Si7C (P-4m2) (-1.6% biaxial strain in the (110) plane) was studied in DFT-PBEsol (remark: without LO-TO splitting), where its highest zone-center phonon equals 571 cm-1. Gd2B (R-3m, rhombohedral) was studied in DFT-PBEsol (remark: without LO-TO splitting), where its highest zone-center phonon equals 390 cm-1. Si3C (C2/m, monoclinic) (-1.5% biaxial strain in the (001) plane) was studied in DFT-r2SCAN (remark: without LO-TO splitting), where its highest zone-center phonon equals 704 cm-1. Within DFT-r2SCAN, Pb4SnSTe4 (R-3m, rhombohedral) (remark: without LO-TO splitting) is found to have a highest zone-center phonon of 184 cm-1. Ga3P2As (Pmn2_1, orthorhombic) was studied in DFT-r2SCAN (remark: without LO-TO splitting), where its highest zone-center phonon equals 387 cm-1. Within DFT-HSE06, Hg2SSe (I4_1/amd, tetragonal) (at 2 GPa) (remark: without LO-TO splitting) is found to have a highest zone-center phonon of 233 cm-1. Ca2AuMg (P4/mmm, tetragonal) was studied in DFT-HSE06 (remark: without LO-TO splitting), where its highest zone-center phonon equals 249 cm-1. K2Li2TiSe4 (C222, orthorhombic) was studied in DFT-PBEsol (remark: without LO-TO splitting), where its highest zone-center phonon equals 448 cm-1. Ge2N2O (Cmc2_1, orthorhombic) (+2% uniaxial strain along [010]) was studied in DFT-r2SCAN (remark: without LO-TO splitting), where its highest zone-center phonon equals 913 cm-1. Within PET-OMat-S (machine-learned potential), ZnSnBi2 (I-42d, tetragonal) (+1.5% uniaxial strain along [001]) (remark: without LO-TO splitting) is found to have a highest zone-center phonon of 160 cm-1. Within DFT-r2SCAN, HfTiSi2C4 (P3m1) (remark: without LO-TO splitting) is found to have a highest zone-center phonon of 831 cm-1. In2Ga3As4Sb (R3m, rhombohedral) (-1% biaxial strain in the (0001) plane) was studied in DFT-r2SCAN (remark: without LO-TO splitting), where its highest zone-center phonon equals 254 cm-1. Ba2AsCl (R-3m, rhombohedral) was studied in DFT (LDA) (remark: without LO-TO splitting), where its highest zone-center phonon equals 153 cm-1. Ga2TeSe (P-6m2) (+2.4% uniaxial strain along [11-20], other dimensions held) was studied in PET-OMAD-S+D3(BJ) (machine-learned potential) (remark: without LO-TO splitting), where its highest zone-center phonon equals 292 cm-1. NbZrCu2 (P4mm, tetragonal) was studied in DFT-PBEsol (remark: without LO-TO splitting), where its highest zone-center phonon equals 236 cm-1. Within MACE-MPA-0 (machine-learned potential), TaRuRhCu (Pmmm, orthorhombic) (remark: without LO-TO splitting) is found to have a highest zone-center phonon of 228 cm-1. Within DFT-r2SCAN, ScAgSSe (Cm, monoclinic) (remark: without LO-TO splitting) is found to have a highest zone-center phonon of 306 cm-1. Within HISS, Al2Ga2P2BiSb (Pmm2) (remark: without LO-TO splitting) is found to have a highest zone-center phonon of 406 cm-1. LaCuS2 (P3m1, trigonal) (at 2 GPa) was studied in DFT-PBEsol (remark: without LO-TO splitting), where its highest zone-center phonon equals 340 cm-1. Zn5S2SeTe2 (R3m, rhombohedral) was studied in DFT-r2SCAN (remark: without LO-TO splitting), where its highest zone-center phonon equals 327 cm-1. Within DFT-r2SCAN, AuSnSb (F-43m, cubic) (remark: without LO-TO splitting) is found to have a highest zone-center phonon of 89 cm-1. Ga5AlAs4Sb2 (Pmm2) was studied in DFT-PBEsol (remark: without LO-TO splitting), where its highest zone-center phonon equals 344 cm-1. Within rev-vdW-DF2, TaIrSn (F-43m, cubic) (remark: without LO-TO splitting) is found to have a highest zone-center phonon of 192 cm-1. CrB-type VB (Cmcm) (+1.2% biaxial strain in the (100) plane) was studied in DFT-PBEsol (remark: without LO-TO splitting), where its highest zone-center phonon equals 768 cm-1. Within PET-OMAD-S (machine-learned potential), Zr4V3CrGe4 (C2/m, monoclinic) (at 10 GPa) (remark: without LO-TO splitting) is found to have a highest zone-center phonon of 329 cm-1. ZrTi2SSe5 (P3m1, trigonal) was studied in HSE06+D3(BJ) (remark: without LO-TO splitting), where its highest zone-center phonon equals 364 cm-1. Within DFT (LDA), Ti2NiAu (P4mm, tetragonal) (remark: without LO-TO splitting) is found to have a highest zone-center phonon of 309 cm-1. OsIr7 (Fm-3m, cubic) was studied in DFT-r2SCAN (remark: without LO-TO splitting), where its highest zone-center phonon equals 192 cm-1. Within MACE-MPA-0+D3(BJ) (machine-learned potential), CaVZnF6 (P312) (on the lattice of SrVZnF6) (remark: without LO-TO splitting) is found to have a highest zone-center phonon of 387 cm-1. Within DFT-PBEsol, Zn3Y (Pm-3m, cubic) (remark: without LO-TO splitting) is found to have a highest zone-center phonon of 193 cm-1. Within DFT-r2SCAN, LaZrBiO6 (P312, trigonal) (remark: without LO-TO splitting) is found to have a highest zone-center phonon of 625 cm-1. Ge2Si (Fm-3m, cubic) was studied in MACE-MPA-0 (machine-learned potential) (remark: without LO-TO splitting), where its highest zone-center phonon equals 170 cm-1.